Q: What does DFT-PBEsol give for indium on the magnesium site (InMg) (7-fold site) in α-magnesium antimonide (site fraction 1/18)?
A: The substitutional energy is 0.92 eV.

Q: What does DFT-PBE give for the (0001) facet of rhombohedral trinickel disulfide (thickness t = 9.3 Å) (remark: doubtful: it includes the strain energy of another functional's geometry)?
A: The surface energy γ is 1.22 J m⁻².

Task: estimate the DFT (r2SCAN) result for a (10-10) film of InN (about 12 Å thick).
Answer: calculated E$_{gap}$ 0.36 eV

Task: estimate the WC result for Pt3ZnS6 (space group Cmmm).
Answer: calculated E$_{gap}$ 0.00 eV